Calculated properties

LaAu2ZnGa2 [P-3m1], (11-20) surface, 6.6 Å film by DFT (PBEsol) → work function 4.09 eV
ZrNi2Si2 [P4/nmm], (100) surface, 3.8 Å film by r2SCAN+rVV10 → work function 4.52 eV
Sr₂Pd(001) surface [No. 62], 4.8 Å thick film by HSE06 hybrid DFT → work function 2.29 eV
Nb₃Cr(110) surface [No. 225], 4.5 Å thick film by HSE06 hybrid DFT → work function 4.35 eV
BaCa₆(101̄0) surface [No. 148], 4.7 Å thick film by r2SCAN meta-GGA → work function 2.69 eV
La3In2Ge, (10-10) film, about 9 Å thick (on the ordered crystal's own axes), with Ga for the outermost In by DFT (PBEsol) → work function 2.88 eV
V₃S₂ [No. 139], freestanding sheet, 1L by r2SCAN+D3(BJ) → work function 4.37 eV
NbMoAl₆(010) surface [No. 12], 9.7 Å thick film by HSE06 hybrid DFT → work function 4.48 eV
1T-TiSSe [No. 156], freestanding sheet, 2L by r2SCAN meta-GGA (remark: doubtful) → work function 5.58 eV
BaRh₂Zn₂(100) surface [No. 139], 11.2 Å thick film by r2SCAN+SOC → work function 3.56 eV
TaMo(100) surface [No. 12], 4.0 Å thick film by DFT-LDA → work function 3.96 eV
TaMn(110) surface [No. 221], 12.8 Å thick film by optPBE-vdW → work function 4.80 eV